Calculated properties

With rev-vdW-DF2, we obtain for the band of the symmetric Si-H stretch of SiH2 bonded to Ge and Si (one mode per cell) at the reacting site before the step SiH2* → SiH* + H* (bridging neighbouring atoms of two dimers in one row (Si and Ge)) on otherwise pristine 2×1-reconstructed silicon (001) surface (2.4 nm² cell) a harmonic wavenumber of 2077 cm⁻¹. With RPBE at r²SCAN's lattice, we obtain for H in an interstitial position (H_{i}) in 4H-SiC (4H polytype, charge -1, C3v symmetry, local vibrational mode: the 2nd highest of 2, 2-fold degenerate) a harmonic frequency calculated in the 96-atom host supercell with one k-point of 1422 cm⁻¹. Calculations on the band of the rock of CH3 bonded to N (mixed with the antisymmetric N-C stretch of CH3 bonded to N; the 2nd highest in wavenumber of 4 such; 3 modes per cell) at the reacting site after the step N-H* + HfCp(NMe2)3 → N-Hf(C5H5)(NMe2)2* + HNMe2 on β-Si3N4(0001) with 6.0 NH2 and 6.0 NH per nm² (1.5 nm² cell) with DFT (PBEsol) (remark: such values missed their lab check in r2SCAN+rVV10; the product may have lower forms) yield an intensity-weighted average harmonic wavenumber of 1128 cm⁻¹. Calculations on a N antisite on the O site (NO) in sinoite (Si2N2O) (charge -1, Cs symmetry, local vibrational mode: the 2nd highest of 2, in a phonon gap) with HSE06 at r²SCAN's lattice (remark: its lab check passed, but had no case like this; may lie within the host's longitudinal optical band) yield a harmonic wavenumber of 804 cm⁻¹. With HSE06 at r²SCAN's lattice, we obtain for C on Si's site next to interstitial H in alpha-quartz SiO2 in P3221 (charge +1, C1 symmetry, local vibrational mode: the highest of 6, mainly a stretch of O-H) a harmonic wavenumber of 3754 cm⁻¹. Calculations on the band of the C-H stretch of CH3 bonded to O (one mode per cell) at the reacting site after the step O-H* + Hf(OMe)4 → O-Hf(OMe)3* + MeOH on hydroxyl-covered (0001) face of alpha-Al2O3 with 15.3 bridged OH groups/nm² (1.4 nm² cell) with r²SCAN+rVV10 (remark: such values missed their lab check in r2SCAN+rVV10; the product may have lower forms) yield a harmonic wavenumber of 2971 cm⁻¹, an anharmonic vibrational frequency in the Morse approximation of 2835 cm⁻¹ and a harmonic frequency ω of the deuterated analog (D for H) of 2196 cm⁻¹. With r2SCAN meta-GGA, we obtain for F on O's site next to N on O's site in HfO2 in Pca21 (charge +2, at a 3-fold site of O, C1 symmetry, local vibrational mode: the only one) (remark: its lab check passed, but had no case like this; may lie within the host's longitudinal optical band) a harmonic wavenumber of 799 cm⁻¹. With HSE06 at r²SCAN's lattice, we obtain for a substitutional Si impurity at the Ga site next to a Zn monovacancy (SiGa–VZn) in InGaZnO4 in No. 10 (Ga and Zn ordered in rows, charge -1, C1 symmetry, local vibrational mode: the 3rd highest of 4, mainly a stretch of O-Si) (remark: its lab check passed, but had no case like this) a harmonic wavenumber of 819 cm⁻¹. Calculations on the band of the bend of OH bonded to Ge (3 modes per cell) at the reacting site before the step O-H* + MoO2Cl2 → O-MoO2Cl* + HCl on Ge(100)-(2×1):H,OH (one of each per dimer, OH at the same end of every dimer in a row) (1.3 nm² cell) with r²SCAN+rVV10 yield an intensity-weighted average harmonic wavenumber of 944 cm⁻¹ and a harmonic frequency ω of the deuterated analog (D for H) of 701 cm⁻¹. With r²SCAN+rVV10, we obtain for the band of the N-H stretch of NH bonded to Al and Hf (one mode per cell) at the reacting site after the step N-H* + Hf(NEtMe)4 → N-Hf(NEtMe)3* + HNEtMe on AlN(10-10) surface with each top-layer Al capped by one NH2 and each top-layer N by one H (0.9 nm² cell) (remark: noisy force constants; the product may have lower forms) a harmonic wavenumber of 3401 cm⁻¹, an anharmonic vibrational frequency in the Morse approximation of 3243 cm⁻¹ and a harmonic frequency ω of the deuterated analog (D for H) of 2480 cm⁻¹. With PBEsol at r²SCAN's lattice, we obtain for H in an interstitial position next to H in an interstitial position (H_{i}–H_{i}) in C in No. 227 (charge 0, C3v symmetry, local vibrational mode: the 3rd highest of 3, a bend or wag of H across its bond to C, 2-fold degenerate) a harmonic wavenumber of 1821 cm⁻¹. With PBEsol at r²SCAN's lattice, we obtain for a substitutional Nb impurity at the Zr site next to H in an interstitial position (Nb_{Zr}–H_{i}) in monoclinic ZrO2 in No. 14 (charge -1, C1 symmetry, local vibrational mode: the 2nd highest of 3) a harmonic wavenumber of 1175 cm⁻¹. With HSE06 at r²SCAN's lattice, we obtain for a substitutional Be impurity at the Ga site next to a substitutional O impurity at the N site (BeGa–ON) in wurtzite GaN (charge 0, C3v symmetry, local vibrational mode: the highest of 4, 2-fold degenerate) (remark: may lie within the host's longitudinal optical band) a harmonic wavenumber of 766 cm⁻¹.